DFT results

Q: What does MACE-MPA-0 (machine-learned potential) give for CuCdO₂ (P3m1, no. 156)?
A: The enthalpy of formation is -0.76 eV per atom.

Task: estimate the RPBE result for ordered NiGe₀.₂₅Si₀.₇₅ (R3, no. 146).
Answer: enthalpy of formation -0.30 eV per atom

Q: What does DFT-PBE give for Sc₂GaN₃ (Immm, no. 71)?
A: The enthalpy of formation is -1.22 eV per atom.

Q: What does DFT-PBEsol give for Cu₄InGa₃O₈ (P3̄m1, no. 164)?
A: The enthalpy of formation is -1.31 eV per atom.

Q: What does DFT (r2SCAN) give for Ge₂InGaTe₅ (P3m1, no. 156) (remark: doubtful: it includes the strain energy of another functional's geometry)?
A: The enthalpy of formation is -0.16 eV per atom.

Q: What does PBE+U give for Cd4CrAlO7 (P63/mmc)?
A: The enthalpy of formation is -1.83 eV per atom.

Q: What does PET-OMat-S (machine-learned potential) give for VMnB₂ (Amm2, no. 38)?
A: The enthalpy of formation is -0.65 eV per atom.

Task: estimate the vdW-DF-cx result for WCo₃PtNi₃ (P4̄m2, no. 115).
Answer: enthalpy of formation -0.05 eV per atom

Task: estimate the MACE-MPA-0 (machine-learned potential) result for Sr3NP (Pm-3m).
Answer: enthalpy of formation -0.80 eV per atom

Experiment gives MoN (phase not stated) a formation enthalpy of -70 kJ/mol.
Q: What does rSCAN give for WC-type MoN (P6̄m2, no. 187) (remark: doubtful: it includes the strain energy of another functional's geometry)?
A: The enthalpy of formation is -0.44 eV per atom.

Q: What does rVV10 give for Sn₄SOSeTe (Pm, no. 6)?
A: The enthalpy of formation is -0.60 eV per atom.

Task: estimate the DFT (r2SCAN) result for MnFePtNi (P4mm).
Answer: enthalpy of formation -0.30 eV per atom

Task: estimate the BLYP result for Li₃BiO₄ (Pmn2₁, no. 31).
Answer: enthalpy of formation -1.60 eV per atom

Q: What does DFT-PBE give for GeSb₂Se₄ (I4̄m2, no. 119) (remark: doubtful: it includes the strain energy of another functional's geometry)?
A: The enthalpy of formation is -0.15 eV per atom.

Q: What does PET-OMAD-S+D3(BJ) (machine-learned potential) give for CdHg2Zn2Te5 (Imm2)?
A: The enthalpy of formation is -0.19 eV per atom.

Q: What does DFT-PBE give for Mg₂PtGa (F4̄3m, no. 216)?
A: The enthalpy of formation is -0.48 eV per atom.

Q: What does DFT (r2SCAN) give for Au₃Cd₂ (P3̄m1, no. 164) (remark: doubtful: it includes the strain energy of another functional's geometry)?
A: The enthalpy of formation is -0.14 eV per atom.

Task: estimate the SevenNet-0 (machine-learned potential) result for CuZnO₂ (Ima2, no. 46).
Answer: enthalpy of formation -0.93 eV per atom

When InCu2 (η, P63/mmc) is measured, the formation enthalpy is -24 kJ/mol.
Q: What does DFT (r2SCAN) give for InCu2 (P-3m1)?
A: The enthalpy of formation is 0.24 eV per atom.

Q: What does MACE-MPA-0 (machine-learned potential) give for Si2Mo2CN (Cmmm) (remark: doubtful: it relaxed to a cell whose proportions differ from the given one's by over 8%)?
A: The enthalpy of formation is 0.28 eV per atom.

Task: estimate the PBE+D3 result for Sr₃In (Fm3̄m, no. 225).
Answer: enthalpy of formation -0.20 eV per atom

Q: What does PBE+D3(BJ) give for Mg₃Zn₄O₇ (Cm, no. 8) (Cm order with 43% unlike pairs) (remark: doubtful: it includes the strain energy of another functional's geometry)?
A: The enthalpy of formation is -1.96 eV per atom.

Task: estimate the DFT-PBE result for Ti₂GeO (Cmmm, no. 65).
Answer: enthalpy of formation -1.24 eV per atom

Task: estimate the PET-OMat-S (machine-learned potential) result for Ir2Co3Si10 (R-3m).
Answer: enthalpy of formation -0.45 eV per atom

Q: What does DFT-PBE give for In₂MnFeO₆ (R3, no. 146) (remark: not the ground state)?
A: The enthalpy of formation is -1.45 eV per atom.

Task: estimate the MACE-MPA-0 (machine-learned potential) result for SnGeC₃ (R3m, no. 160).
Answer: enthalpy of formation 0.98 eV per atom

Q: What does PBE+U give for BaSb₂Cr₂O₈ (R3̄, no. 148)?
A: The enthalpy of formation is -2.14 eV per atom.

Task: estimate the PET-OMat-S+D3(BJ) (machine-learned potential) result for B₂NP (C2/m, no. 12).
Answer: enthalpy of formation -0.26 eV per atom

Q: What does PET-OMat-S (machine-learned potential) give for ordered ReS₁.₅Te₀.₅ (Imm2, no. 44) (remark: doubtful: it includes the strain energy of another functional's geometry)?
A: The enthalpy of formation is -0.16 eV per atom.

Q: What does DFT (LDA) give for AgTiAl₂ (P6̄m2, no. 187)?
A: The enthalpy of formation is -0.26 eV per atom.

Q: What does PBE+U give for Ca3NdMn4O12 (Pm)?
A: The enthalpy of formation is -2.64 eV per atom.

Q: What does PBE+D3(BJ) give for ordered W₀.₇₅Mo₀.₂₅S₂ (P6̄m2, no. 187)?
A: The enthalpy of formation is -0.98 eV per atom.